First-principles data

| crystal | system | method | remark | (0/-1) charge transition level above the VBM of 4H-SiC [eV] |
|---|---|---|---|---|
| near-interface C dangling bond (three C–Si back bonds) in polar-face 4H-SiC/SiO2 after O addition | 1.0 Å deep in 4H-SiC, interface 2, C-face (000-1) 4H-SiC/SiO2 | HISS | one site in one model; a lower structure may be missing; the passivant also bonds to other atoms; the same calculation in HSE06 missed its lab check | 2.03 |